First-principles data

## clean (0001) surface of ruthenium, O atom (in CO; bonded to C; one of 2 alike) of the adsorbed product of the step Co(C5H5)(CO)* → Co(C5H5)* + CO* (earlier: CoCp(CO)2 dissociates at its bond to CO), surface coverage 0.99 nm⁻²
PBEsol ΔSCF on r²SCAN+rVV10 geometries results
remark: not checked against measurements; not fully relaxed in its magnetic state; may be in another magnetic state; the product may have lower forms
core-level O 1s binding-energy shift (relative to O bonded to C in gaseous CoCp(CO)2, after adding the adsorbate-free surface's work function): -2.11 eV

## GaInO4Zn in No. 10, Zn monovacancy neighboring Hf incorporated on the In sublattice, Ga and Zn ordered in rows, charge -1, on the In site with 6 O at 2.17 to 2.23 Å, atom: O with 2 Ga at 1.83 Å and 1 Zn at 2.13 Å, 2.1 Å from the defect
HSE06 ΔSCF on r²SCAN geometries results
remark: such values missed their lab check
core-level O 1s binding-energy shift (relative to the same site in the perfect crystal): -1.19 eV
core-level O 1s binding-energy shift (relative to the mean over O's sites in the perfect crystal): -0.92 eV

## quartz (O2Si) in No. 154, Hf incorporated on the Si sublattice neighboring F incorporated on the O sublattice, charge +1, atom: O with 1 Si at 1.62 Å and 1 Hf at 1.89 Å, 1.9 Å from the defect
r²SCAN ΔSCF results
remark: such values missed their lab check
core-level O 1s binding-energy shift (relative to the perfect crystal): -0.05 eV
initial-state part of the O 1s shift (relative to the perfect crystal): 0.60 eV
final-state (screening) part of the O 1s shift (relative to the perfect crystal): -0.65 eV

## structural model 3 of SiO2 on (001)-oriented Si, O atom (bonded to 1 H at 1.05 Å and 2 Si at 1.72 Å; bonded to the added H; 4.2 Å into the amorphous SiO2 from the interface) at interstitial H (charge +1; 4.8 Å into the amorphous SiO2 from the interface) in a stack
PBEsol ΔSCF on HSE06 geometries results
remark: atoms' shifts narrowly missed their lab check; one small model of the interface
core-level O 1s binding-energy shift (relative to the mean line inside the amorphous SiO2 without the defect): 2.71 eV
initial-state part of the O 1s shift (relative to the mean line inside the amorphous SiO2 without the defect): 2.83 eV
final-state (screening) part of the O 1s shift (relative to the mean line inside the amorphous SiO2 without the defect): -0.12 eV

## clean (0001) surface of cobalt, O atom (in OH; bonded to H, and to 3 Co of the surface) of reacted MeSO3H (split into CH3O2S (on Co) and OH (on Co)), surface coverage 1.19 nm⁻²
RPBE ΔSCF on r²SCAN+rVV10 geometries results
remark: not checked against measurements; other products may be lower
core-level O 1s binding-energy shift (relative to O bonded to H and S in gaseous MeSO3H, after adding the adsorbate-free surface's work function): -3.72 eV

## bixbyite In2O3 in Ia-3, Mg on In's site, charge -1, on the In site with 6 O at 2.18 Å, atom: O with 3 In at 2.11 to 2.20 Å and 1 Mg at 2.15 Å, 2.1 Å from the defect
HSE06 ΔSCF on r²SCAN geometries results
remark: such values missed their lab check
core-level O 1s binding-energy shift (relative to the perfect crystal): -0.72 eV

## amorphous In-Ga-Zn-O (In:Ga:Zn = 5:1:6), O atom (of a hydroxyl; neighbours Zn at 2.05 Å (which has 4 O), In at 2.37 Å (5 O), In at 2.41 Å (6 O); H at 0.970 Å; 0.97 Å from the defect) at interstitial H (charge -1; as a hydroxyl; nearest metals Zn at 2.4 Å, Zn at 2.5 Å, In at 2.6 Å, In at 2.6 Å and In at 3.1 Å)
HSE06 ΔSCF on r²SCAN geometries results
remark: a learned potential made the glass; it may ionize in a larger cell; metals trap two of the electrons, and in HSE06 such forms are almost never as stable as charge +1; includes a lasting rearrangement of the glass; without the cell's charged background, about 0.2 eV higher per unit of positive charge
core-level O 1s binding-energy shift (relative to its element's mean in the defect-free film): 1.13 eV

## La-doped HfO2/SiO2 gate stack on Si(001), O atom (bonded to 2 Si at 1.62 to 1.73 Å with an angle of 153°; 1.7 Å from the defect's centre; at the Si/SiO2 interface at the channel's upper face) at a Si dangling bond (backed by two Si and one O) (charge -1; 0.2 Å into the Si from the Si/SiO2 interface at the channel's upper face) in a stack
PBEsol ΔSCF on HSE06 geometries results
remark: atoms' shifts narrowly missed their lab check; one small model of the interface
core-level O 1s binding-energy shift (relative to the same atom without the defect): -0.92 eV
initial-state part of the O 1s shift (relative to the same atom without the defect): -0.72 eV
final-state (screening) part of the O 1s shift (relative to the same atom without the defect): -0.20 eV